Calculated properties

4H-SiC (P63mc, no. 186), under biaxial strain of +2.4% in the (0001) plane by PET-MAD-S 1.6 (machine-learned potential) -> energy relative to the unstrained cell 19.69 meV/atom, mean in-plane stress, positive in tension 12.20 GPa
Ag (Fm-3m), +1.5% uniaxial strain along [110] by MACE-MPA-0 (machine-learned potential) -> energy relative to the unstrained cell 0.816 meV/atom, uniaxial stress, positive in tension 0.919 GPa
Al6Ga2P7N (Cm, no. 8), +3% shear, axes [001] and [010] by PBE+D3 (remark: doubtful: it includes the strain energy of another functional's geometry) -> energy relative to the unstrained cell 2.210 meV/atom
CsCdBr3 (P63/mmc, no. 194), +2% [11-20] uniaxial strain, lateral dimensions fixed by PET-OMAD-S (machine-learned potential) -> energy relative to the unstrained cell 0.989 meV/atom, uniaxial stress, positive in tension 0.449 GPa
ZrO2 (P42/nmc, no. 137), under biaxial strain of -3.6% in the (001) plane by rigid-ion Morse (force field) (remark: doubtful) -> energy relative to the unstrained cell 72.23 meV/atom, mean in-plane stress, positive in tension -31.00 GPa
wurtzite AlSb, under biaxial strain of +2.4% in the (0001) plane by PBE -> energy relative to the unstrained cell 11.64 meV/atom, mean in-plane stress, positive in tension 2.502 GPa
ordered FeGe0.25Si0.75 (R3, no. 146), under biaxial strain of +2% in the (0001) plane by PBE -> energy relative to the unstrained cell 11.49 meV/atom, mean in-plane stress, positive in tension 7.873 GPa
β′-AgZn, +2% uniaxial deformation along [111] by PET-OMat-S (machine-learned potential) -> energy relative to the unstrained cell 2.443 meV/atom, uniaxial stress, positive in tension 2.336 GPa
MgZn3S4 (P3m1), +1.5% biaxial strain in the (0001) plane by PBEsol -> energy relative to the unstrained cell 3.830 meV/atom, mean in-plane stress, positive in tension 2.007 GPa
InSn5 (F222, no. 22), under biaxial strain of -1% in the (001) plane by PET-OMat-S (machine-learned potential) -> energy relative to the unstrained cell 1.301 meV/atom, mean in-plane stress, positive in tension -0.756 GPa
Ge2SiN4 (Imma, no. 74), +3.6% shear, axes [001] and [100] by PBEsol -> energy relative to the unstrained cell 9.769 meV/atom, shear stress 9.187 GPa
ordered W0.5Mo0.5Se2 (P-6m2, no. 187), under biaxial strain of -0.75% in the (0001) plane by LDA -> energy relative to the unstrained cell 1.863 meV/atom, mean in-plane stress, positive in tension -1.865 GPa
wurtzite ZnSe (P63mc), +2% biaxial strain in the (0001) plane by PBEsol -> energy relative to the unstrained cell 6.678 meV/atom, mean in-plane stress, positive in tension 2.451 GPa
Hg5Se2Te3 (R3m), +2% biaxial strain in the (001) plane by r²SCAN -> energy relative to the unstrained cell 6.170 meV/atom, mean in-plane stress, positive in tension 1.451 GPa
wurtzite Si0.5Ge0.5 (P63mc, no. 186), -0.75% uniaxial deformation along [1-100] by PET-MAD-S 1.6 (machine-learned potential) -> energy relative to the unstrained cell 0.531 meV/atom, uniaxial stress, positive in tension -1.019 GPa
NbP (I41md, no. 109), under biaxial strain of +0.75% in the (100) plane by PET-MAD-S 1.6 (machine-learned potential) -> energy relative to the unstrained cell 1.599 meV/atom, mean in-plane stress, positive in tension 2.105 GPa